First-principles data

Crystal	Symmetry	System	Functional	Lowest zone-centre optic mode frequency (negative when imaginary) [1/cm]
Ag$_2$MnSn	Fm$\bar{3}$m	-	PET-OMat-S (machine-learned potential)	95.25
SSeSn$_2$	R$\bar{3}$m	-3% biaxial strain in the (10-10) plane, other dimensions held	PBE	33.33
GeSi$_2$Sn	P3m1	+3% biaxial strain in the (0001) plane, other dimensions held	PBE	61.21
AsI$_6$Sb	R3	-	PET-MAD-S 1.6+D3(BJ) (machine-learned potential)	43.26